DFT results

Formula; Space group; Case; Functional; Remark; Result
(112̄0)-oriented CoNiCu₃ surface; #160; t_film = 6.2 Å; r²SCAN; -; "density of states within about 0.2 eV of the Fermi level 0.597 states/eV per atom; spin polarisation near the Fermi level -46.48 %; largest spin moment on one atom 2.113 μB"
InGa2N2As; Imm2; -; HSE06; -; density of states within about 0.2 eV of the Fermi level 0.076 states/eV per atom
(110)-oriented NiCu₃ surface; #123; t_film = 3.5 Å; HSE06; doubtful; density of states within about 0.2 eV of the Fermi level 0.193 states/eV per atom
ScHfAu₄; #12; -; HSE06; -; density of states within about 0.2 eV of the Fermi level 0.112 states/eV per atom
(101̄0)-oriented Hf₃Ir₂RhAl₃ surface; #189; t_film = 18.6 Å; HSE06; -; density of states within about 0.2 eV of the Fermi level 0.472 states/eV per atom
(110)-oriented TaRh₂Al surface; #123; t_film = 8.1 Å; PBEsol; -; density of states within about 0.2 eV of the Fermi level 0.760 states/eV per atom
ScCl; R-3m; sheet, 1 layer; r²SCAN+D3(BJ); -; density of states within about 0.2 eV of the Fermi level 1.647 states/eV per atom
Ni5Ga2Si; I4/mmm; (100) surface, 5.4 Å film; r²SCAN; -; density of states within about 0.2 eV of the Fermi level 0.777 states/eV per atom
Cu2Al; -; (10-10) film, about 11 Å thick ({211} on the underlying cubic axes), with Pt for the outermost Al; TASK; -; density of states within about 0.2 eV of the Fermi level 0.306 states/eV per atom
(100)-oriented TlFeS₂ surface; #12; t_film = 15.1 Å; mBEEF; "not the ground state; doubtful"; density of states within about 0.2 eV of the Fermi level 0.834 states/eV per atom
(110)-oriented Ir₄CuAl₅ surface; #123; t_film = 4.2 Å; PBEsol; -; density of states within about 0.2 eV of the Fermi level 0.572 states/eV per atom
TaNi₂S₃; #11; 2D form, 1 layer thick; rev-vdW-DF2; -; density of states within about 0.2 eV of the Fermi level 0.793 states/eV per atom
AgInSn; #216; -; r²SCAN; -; "density of states within about 0.2 eV of the Fermi level 0.378 states/eV per atom; mean Fermi velocity 12.06 10⁵ m/s"
TiTaNbRh; #99; -; mBEEF; -; "density of states within about 0.2 eV of the Fermi level 0.684 states/eV per atom; mean Fermi velocity 3.868 10⁵ m/s"
(110)-oriented C49 TiSi₂ surface; #63; t_film = 17.0 Å; OFR2; -; density of states within about 0.2 eV of the Fermi level 0.349 states/eV per atom
(100)-oriented CuZn₂Al surface; #59; t_film = 4.3 Å; HSE06; -; density of states within about 0.2 eV of the Fermi level 0.313 states/eV per atom
(010)-oriented Pd₄BiAs₃ surface; #44; t_film = 12.0 Å; HSE06; -; density of states within about 0.2 eV of the Fermi level 0.413 states/eV per atom
Ti2Te; I4/mmm; (110) surface, 12.3 Å film; PBEsol; -; density of states within about 0.2 eV of the Fermi level 1.254 states/eV per atom
HfZr₂C₃; -; (101̄0) thin film, approximately 11 Å thick, {211} in cubic notation, with germanium replacing the outermost carbon; r²SCAN; -; density of states within about 0.2 eV of the Fermi level 0.240 states/eV per atom
PdNi2Al3; P4/mmm; (101) surface, 11.1 Å film; HSE06; -; density of states within about 0.2 eV of the Fermi level 0.331 states/eV per atom
(100)-oriented La₂Cr₂CSi₂ surface; #139; t_film = 9.9 Å; r²SCAN; -; "density of states within about 0.2 eV of the Fermi level 0.516 states/eV per atom; spin polarisation near the Fermi level -8.67 %"
FeCo₂B; -; (010) thin film, thickness ≈ 10 Å, Pd substituted for the outermost Co; HSEsol; -; "density of states within about 0.2 eV of the Fermi level 0.156 states/eV per atom; spin polarisation near the Fermi level 45.13 %; largest spin moment on one atom 3.159 μB"
(100)-oriented Hf₄RhPd surface; #65; t_film = 9.2 Å; r²SCAN; -; density of states within about 0.2 eV of the Fermi level 0.711 states/eV per atom
Ti3Ru3Ni2Al2; Amm2; (010) surface, 8.3 Å film; HSE06; -; density of states within about 0.2 eV of the Fermi level 0.478 states/eV per atom
ZrTiSn; -; (001) thin film, roughly 8 angstroms thick, using the ordered phase's crystallographic axes, outermost tin atoms replaced by lead; MS-B86bl; -; density of states within about 0.2 eV of the Fermi level 1.386 states/eV per atom
(100)-oriented Fe₄Ni₅ surface; #139; t_film = 7.5 Å; PBEsol; -; "density of states within about 0.2 eV of the Fermi level 1.123 states/eV per atom; spin polarisation near the Fermi level -67.94 %; largest spin moment on one atom 2.914 μB"
(110)-oriented RuWO₅ surface; #51; t_film = 6.7 Å; LDA; -; density of states within about 0.2 eV of the Fermi level 0.362 states/eV per atom
(100)-oriented LaCo₂P₂ surface; #129; t_film = 6.0 Å; r²SCAN; doubtful; "density of states within about 0.2 eV of the Fermi level 0.495 states/eV per atom; spin polarisation near the Fermi level -28.44 %; largest spin moment on one atom 1.564 μB"
(112̄0)-oriented ScAgGe surface; #187; t_film = 6.5 Å; r²SCAN+SOC; -; density of states within about 0.2 eV of the Fermi level 0.529 states/eV per atom
(101)-oriented TiNi₈ surface; #139; t_film = 12.7 Å; PBEsol; -; "density of states within about 0.2 eV of the Fermi level 1.341 states/eV per atom; spin polarisation near the Fermi level -52.41 %; largest spin moment on one atom 0.430 μB"
Zr₃FeN; #63; -; PBEsol; -; "density of states within about 0.2 eV of the Fermi level 0.787 states/eV per atom; shear modulus (Hill average) 86.54 GPa; Young's modulus (Hill average) 222.9 GPa; Poisson's ratio (Hill average) 0.288; longitudinal speed of sound in a polycrystal 6.299 km/s; transverse speed of sound in a polycrystal 3.439 km/s"
(110)-oriented AgCu₄ surface; #129; t_film = 7.6 Å; r²SCAN; doubtful: this method may have relaxed the cell to another structure than the given one; density of states within about 0.2 eV of the Fermi level 0.245 states/eV per atom